DFT results

Al2Mg7Zn2 (space group C2/m, #12), (010) surface, 8.2 Å film
functional: r²SCAN-L
remark: doubtful
DOS within ~0.2 eV of EF: 0.417 states/eV per atom

Cu3Ge2Sr (space group C2/m, #12), (100) surface, 21.3 Å film
functional: PBEsol
DOS within ~0.2 eV of EF: 0.458 states/eV per atom

As2CuHo (space group P4/nmm, #129)
functional: PBEsol+U
DOS within ~0.2 eV of EF: 0.250 states/eV per atom
spin polarization near EF: 2.75 %
maximum atom-resolved spin moment: 3.952 μ_B

ordered ScTe0.5Se0.5 (space group P-6m2, #187)
functional: v2-sregTM
DOS within ~0.2 eV of EF: 0.692 states/eV per atom
average electron speed at the Fermi level: 2.934 10⁵ m/s

Co2Ge4Hf3 (space group C2/m, #12), (010) surface, 6.0 Å film
functional: HSEsol
DOS within ~0.2 eV of EF: 0.279 states/eV per atom
spin polarization near EF: 3.50 %
maximum atom-resolved spin moment: 1.741 μ_B

CaNi2P4 (space group Fddd), (010) surface, 11.5 Å film
functional: optPBE-vdW
DOS within ~0.2 eV of EF: 0.430 states/eV per atom

BaP2RhRu (space group I-4m2, #119)
functional: TASK
DOS within ~0.2 eV of EF: 0.244 states/eV per atom

AgHfZn, (11-20) slab, about 9 Å thick
functional: r²SCAN
DOS within ~0.2 eV of EF: 0.926 states/eV per atom

Al2HfTa2 (space group P4/mbm, #127), (100) surface, 10.7 Å film
functional: PBEsol
DOS within ~0.2 eV of EF: 0.959 states/eV per atom

AgS6V3 (space group R-3, #148)
functional: HSE06
DOS within ~0.2 eV of EF: 0.421 states/eV per atom

IrZn2Ge (space group P63/mmc), (0001) surface, 8.2 Å film
functional: LDA+SOC
DOS within ~0.2 eV of EF: 0.246 states/eV per atom

RuTa2 (space group I4/mmm, #139), (001) surface, 14.5 Å film
functional: HISS+SOC
DOS within ~0.2 eV of EF: 0.696 states/eV per atom

Ag6Au2Sb, (010) slab, about 13 Å thick (on the ordered crystal's own axes), with Mg for the outermost Ag
functional: r²SCAN
DOS within ~0.2 eV of EF: 0.324 states/eV per atom

Sc4BBrCl4 (space group C2/m)
functional: HSEsol
DOS within ~0.2 eV of EF: 0.329 states/eV per atom

MgCo4Sn6 (space group I-42m), (001) surface, 14.0 Å film
functional: N12
DOS within ~0.2 eV of EF: 0.574 states/eV per atom

BaIrO3 (space group P6_3mc, #186), (11-20) surface, 11.4 Å film
functional: PBEsol
DOS within ~0.2 eV of EF: 0.484 states/eV per atom